| Formula | Functional | Al-P distance (new bond in the first product) [Å] | Al-P Mayer bond order (new bond in the first product) | Hirshfeld charge on the Al in the first product [e] | H-F distance (new bond in the second product) [Å] | H-F Mayer bond order (new bond in the second product) |
|---|---|---|---|---|---|---|
| gas-phase reaction AlF3 + PH3 → Al(PH2)F2 + HF | ωB97X-D3(BJ) | 2.28 | 1.14 | 0.65 | 0.93 | 0.97 |